| formula | case | theory | remark | quadrupole coupling C_Q of ¹¹⁵In [MHz] | field-gradient asymmetry η |
|---|---|---|---|---|---|
| amorphous In-Ga-Zn oxide (In:Ga:Zn = 1:1:2) | In atom (bonded to 6 O at 2.05 to 2.33 Å), defect-free, quenched sample 4 | r2SCAN meta-GGA | such values missed their lab check, which had only other elements; a learned potential made the glass | -279 | 0.48 |